Ga3Al2P4Sb (space group R3m), (11-20) surface, 5.9 Å film | PBEsol | γ_surf 0.81 J/m²
SrCuMnSe3 (space group Cmcm), (110) surface, 3.7 Å film | HSE06 | conduction band minimum below the vacuum level 4.70 eV
Sn2TiO4 (space group P4_2/mbc, No. 135), Mn atom occupying a Ti lattice site, site fraction 1/4 | PBEsol | cell spin magnetic moment 3 Bohr magnetons | highest spin moment of any atom 2.431 Bohr magnetons
NbSi4C5 (space group I-4m2), neutral C vacancy (site 2 of 3), 50-atom cell | GFN1-xTB (tight binding) (remark: doubtful: the cells may differ in a second way, such as a distortion that only some of them made, so their differences needn't come from the stated change) | DOS within ~0.4 eV of E_F 0.408 states/eV per atom